DFT results

the reaction MoCl5* → MoCl4* + Cl* on Si-terminated Mo3Si(110) precovered with 7.4 Cl per nm², 1.35 nm² cell by rev-vdW-DF2 (remark: the layer rearranges into a higher form than its reference, and a lower one may exist) → molybdenum-chlorine distance in the activated complex (bond being broken) 3.28 Å, magnitude of the imaginary frequency at the transition state in the rigid-slab approximation 33 1/cm, net adsorbate charge at the transition state from Bader analysis -1.49 e, zero-point energy contribution to the forward activation barrier 0.03 eV
the reaction MoCl5* → MoCl4* + Cl* on Mo(321) precovered with 10.8 NH per nm², 1.11 nm² cell by rev-vdW-DF2 (remark: the saddle has no imaginary mode on a rigid slab; the layer rearranges into a higher form than its reference, and a lower one may exist) → molybdenum-chlorine distance in the activated complex (bond being broken) 3.04 Å, net adsorbate charge at the transition state from Bader analysis -1.77 e, zero-point energy contribution to the forward activation barrier -0.01 eV